Calculations on an H atom (neighbours Zn at 1.69 Å (which has 2 O), In at 1.84 Å (4 O); nearest O at 2.78 and 2.79 Å) at an O vacancy holding one H (charge 0; as H on metal; the missing O was bonded to 2 In and 1 Zn; nearest metals Zn at 1.8 Å, In at 2.2 Å, In at 2.3 Å, Zn at 2.9 Å and Ga at 3.5 Å) in amorphous In-Ga-Zn-O (In:Ga:Zn = 2:1:2) with LAK on r2SCAN geometries (remark: a learned potential made the glass; it may ionize in a larger cell; this form is never the stable one in HSE06) yield a spin-up minus spin-down s-electron count in the atomic PAW sphere of 0.006 electrons.

Calculations on the reaction HfH(cyclo[CCHCHCHCH])(NH)* → Hf(cyclo[CCHCHCHCH])(NH)* + H* on Hf/N-terminated HfN(100) with harmonic transition-state theory on optB88-vdW//rev-vdW-DF2 (remark: the same calculation in rev-vdW-DF2 missed its lab check on barriers) yield a log₁₀ of the forward rate constant k<sub>f</sub> (s⁻¹) at 200 °C of 0.3, a log₁₀ of the forward rate constant k<sub>f</sub> (s⁻¹) at 300 °C of 2.6, a log₁₀ of the forward rate constant k<sub>f</sub> (s⁻¹) at 400 °C of 4.3 and a log₁₀(k_−1/s⁻¹), reverse step, per site with θ = 1 for each reacting adsorbate, T = 300 °C of 9.4.

With ωB97M-V/SMD//B3LYP-D4, we obtain for the aqueous cleavage of the Ge-Si bond of GeH(OH)2-SiH3 (a cluster model of SiGe) by acid hydrolysis with H3O⁺ (3 further explicit waters, etchant at 1 mol/L, dissociative path) (remark: this method missed its lab check; no saddle was found, so a constrained structure stands in for it; probably too high, as the hydronium must stay beside the bond) a Gibbs free energy of TS2 (Ge–O bond formation) relative to the separated reactants at 25 °C of 141.8 kJ mol⁻¹.

Calculations on iridium on the lanthanum site (IrLa) in hexagonal La<sub>2</sub>O<sub>3</sub> with r2SCAN with HSE06 band edges (remark: spin-orbit coupling matters here, and is left out; less sure for a partly filled d or f shell; r2SCAN misplaces the host's 4f levels; the carriers may be the host's own; a charge may not be stable; the host's gap may be too narrow) yield a (4+/3+) transition level above the valence band of 0.48 eV and a (4+/3+) transition level below the conduction band of 4.80 eV.

Calculations on the aqueous cleavage of the Si-N bond of Si(NH2)3-NHSiH3 (a cluster model of silicon nitride) by water (helped by H3PO4) (3 further explicit waters, etchant at 1 mol/L, associative path) with ωB97M-V/SMD//B3LYP-D4 (remark: this method missed its lab check; probably overstates the barrier, as another protonated group would leave first; a lower path may exist; ωB97M-V's Si-N barriers are far below those from measured etch rates) yield an activation free energy at 25 °C (largest rise from the reactants or any earlier minimum) of 35.9 kJ mol⁻¹ and a base-10 logarithm of the per-bond Eyring rate in s⁻¹ at 25 °C and an etchant concentration of 1 mol L⁻¹ of 6.5.

Calculations on a free-standing (11-20) nanofilm (thickness 0.68 nm) of Ru (space group P6<sub>3</sub>/mmc) (5 atomic layers thick, top surface covered by an ordered nitrogen overlayer at 5 atoms nm⁻², T = 300 K, current ∥ [1-100]) with PBEsol on rescaled r2SCAN geometries (remark: not checked against measurements; functionals differ widely on its moments) yield a G<sub>ball</sub>/W (ΔE<sub>F</sub> = -0.2 eV) of 6.31 G₀/nm, a G<sub>ball</sub>/W (ΔE<sub>F</sub> = -0.1 eV) of 5.45 G₀/nm, a G<sub>ball</sub>/W (ΔE<sub>F</sub> = +0.1 eV) of 7.36 G₀/nm and a G<sub>ball</sub>/W (ΔE<sub>F</sub> = +0.2 eV) of 6.59 G₀/nm.

Calculations on Int2 of Si-Ge bond breaking in SiH<sub>2</sub>(GeH<sub>3</sub>)-GeH<sub>3</sub> by F⁻ in aqueous solution (cluster model of SiGe) (1 further explicit water, etchant at 1 mol/L, associative path; at this point: with the bond broken and a new group on the center) with B3LYP-D4/C-PCM yield a Si–Ge distance to the leaving group of 3.798 Å, a new Si–F bond length of 1.668 Å and a ∠(new ligand–central atom–leaving group) of 177 °.

Calculations on the etch step *Sn + *OH + HCl(g) + H2O(g) → *Sn-Cl + H2O(g) + H2O(g) (HCl turning OH into H2O, with H2O as the proton's relay) on hydroxylated rutile SnO2(110), with 4.7 terminal OH and 4.7 bridging OH per nm² (in-plane cell area of 1.29 nm²) with RPBE//r2SCAN+rVV10 (remark: not checked against measurements; a barrierless path may exist; may be too low, as electrons may enter the slab's coarsely sampled conduction band; sensitive to the slab's thickness) yield a ΔE‡ relative to the adsorbed reactants of 0.88 eV.

With CCSD(T) with measured sublimation enthalpies, we obtain for the reaction Pt(CH3)2(CO)2(g) → Pt(s) + 1/3 C2H2(g) + 2 CO(g) + 4/3 CH4(g) a heat of reaction at 298 K (ΔH) of -0.12 eV.

Calculations on a bilayer of GaSe-type GaInSe2 (Se-In-Ga-Se from the bottom) on GaSe-type GaInSe2 (Se-Ga-In-Se from the bottom) in AbbA BaaB stacking (site order: bottom to top, uppercase = anion) with LDA (remark: not checked against measurements) yield an interlayer spacing d (between the facing atomic planes) of 2.992 Å, an interlayer shear mode frequency in the rigid-layer approximation of 12.5 cm⁻¹ and an out-of-plane rigid-layer mode frequency of 25.9 cm⁻¹.

With r²SCAN, we obtain for P substituting for Al at the coincidence interface of Al-terminated θ-CuAl2(001) with Ti(0001) (A = 1.08 nm² per solute, coincidence lattice of 3:15 surface meshes, azimuthal rotation 15°, Ti strained by 0.1% and -3.6%) (remark: not checked against measurements; an idealized interface, with no sites tried inside the Ti; the partner has distorted; may depend strongly on the coverage; the host has moments that may be an artifact; the interface was relaxed in a higher electronic state; the solute relaxes over 1 Å off that site) an E<sub>seg</sub> at the most stable segregation site, relative to a substitutional site in bulk CuAl<sub>2</sub> (negative if bound) of -1.46 eV.

Calculations on the reaction Ru(acac)2(CO)2* + H* → Ru(acac)(CO)2* + Hacac* on Al-terminated RuAl(100) precovered with 11.2 H per nm² (1.61 nm² cell, Hacac: acetylacetone (enol), acac: acetylacetonate) with harmonic transition-state theory on r2SCAN+rVV10//rev-vdW-DF2 (remark: the same calculation in rev-vdW-DF2 missed its lab check on clean surfaces' barriers; the barrier may be too low, as DFT didn't follow the whole path; DFT didn't follow the whole path; may be too fast, as any rise to the separated fragments isn't counted) yield a log10 of the forward reaction rate per site in s⁻¹ at unit coverages and 200 °C of -9.1, a log10 of the forward reaction rate per site in s⁻¹ at unit coverages and 300 °C of -5.2 and a log10 of the forward reaction rate per site in s⁻¹ at unit coverages and 400 °C of -2.4.

Calculations on a complex of scandium on the hafnium site and scandium on the hafnium site (ScHf–ScHf) in monoclinic HfO<sub>2</sub> (space group P2<sub>1</sub>/c) (ground-state configuration in each charge state) with r²SCAN (remark: not checked against measurements) yield an Ω<sub>rel</sub> at q = 0 of 0.4 Å^3, a formation energy sensitivity to equibiaxial tensile strain in the (001) plane for the defect with charge 0, ∂E<sub>form</sub>/∂ε of -31 meV/% and a strain coefficient of the formation energy for uniaxial stress along [100], tension positive, charge state q = 0 of -33 meV/%.

Calculations on N_O near the interface of the SiO<sub>2</sub>-capped polar faces of GaN (amorphous SiO<sub>2</sub> on GaN(000-1) (N face), interface no. 2, 1.2 Å from the interface into the SiO<sub>2</sub>, site with 2 Si nearest neighbours) with TASK (remark: one site in one model; includes a wider rearrangement of the stack; not converged with the cell's size; the same calculation in HSE06 missed its lab check) yield a U_eff = E(q+1) + E(q−1) − 2E(q) at q = +2 of 1.10 eV, a U_eff = E(q+1) + E(q−1) − 2E(q) at q = +1 of 1.78 eV and a U_eff = E(q+1) + E(q−1) − 2E(q) at q = 0 of -0.58 eV.

Calculations on a W atom (in F4W; bonded to 4 F, and to Co of the surface) of the adsorbed product of the step WF5* → WF4* + F* (earlier: WF6 dissociates at its bond to F) on bare Co(0001) (coverage 1.19 per nm²) with PBEsol ΔSCF on r2SCAN+rVV10 geometries (remark: its lab check passed, but had no case like this; its calibration, in a metal, may not carry over; the product may have lower forms; less sure for a transition metal in a compound) yield a W 4f7/2 binding energy (referenced to the Fermi level, calibrated to one measured line) of 33.55 eV.

With r2SCAN+rVV10, we obtain for a Co atom (bonded to 4 C, and to 3 Cu of the surface; one of 2 alike) of intact adsorbed dicobalt hexacarbonyl tert-butylacetylene on bare Cu(111) (coverage 0.67 per nm²) (remark: partly dissociated, with a bond stretched by over 18%) a minimum bond distance r<sub>min</sub>(Co–C) of 1.75 Å, a max. Co-C bond distance of 2.17 Å, a shortest adsorbate–surface Co–Cu distance of 2.44 Å, a d<sub>max</sub>(Co–Cu_surf) of 2.58 Å and a z coordinate relative to the highest non-hydrogen atom of the slab without adsorbate of 2.1 Å.